Computed values

When Geᵢ in c-Si (charge +1, spin 1/2, about C3v symmetry, nucleus: Si with 4 Si at 2.38 to 2.40 Å and 1 Ge at 2.71 Å, 2.71 Å from the atom with the most spin) is calculated with HSE06 (remark: this charge is never the stable one; probably depends on the cell's size; the isotropic part lacks core polarization), the smallest-magnitude principal value of the ²⁹Si hyperfine tensor is -124 MHz, the ²⁹Si principal hyperfine coupling constant (intermediate in magnitude) is -128 MHz and the ²⁹Si HF tensor principal value A_ii (largest in magnitude) is -128 MHz.